Simulation summary

formula	symmetry	system	functional	remark	result
hexagonal zirconium diboride	P6/mmm	Mg interstitial migration	PBEsol on r²SCAN geometries	not checked against measurements	migration barrier (within the (001) plane) 2.21 eV; migration barrier (in all three dimensions) 2.93 eV; energy of the true interstitial above the lowest form, where it takes a host atom's site 1.88 eV; migration barrier as a true interstitial, never resting on a host atom's site 0.34 eV
hexagonal tantalum nitride	P-62m	Ga interstitial migration	PBEsol on r²SCAN geometries	not checked against measurements	migration barrier (along [001]) 2.92 eV; upper bound on the migration barrier (in all three dimensions) 3.25 eV; energy of the true interstitial above the lowest form, where it takes a host atom's site 1.76 eV; migration barrier as a true interstitial, never resting on a host atom's site 1.16 eV
diffusion of the N vacancy along the Σ5 (001) twist grain boundary in rock-salt TiN	-	-	GGA-PBEsol	not checked against measurements	migration barrier (along [310]) 1.81 eV; migration barrier (along [-130]) 1.81 eV; migration barrier in the easiest direction minus the bulk's -1.91 eV; migration barrier in the easiest direction minus the bulk's, plus the segregation energy -2.96 eV
cubic RuTi intermetallic	Pm-3m	Ta diffusing by the vacancy mechanism, Ti-site substitutional–vacancy pair, vacancy also on the Ti site	RPBE on r²SCAN geometries	not checked against measurements; activation energies built on it missed their lab check	migration barrier (in all three dimensions) 3.19 eV; top of the highest hop in which the guest moves (above the lowest guest-vacancy pair) 3.19 eV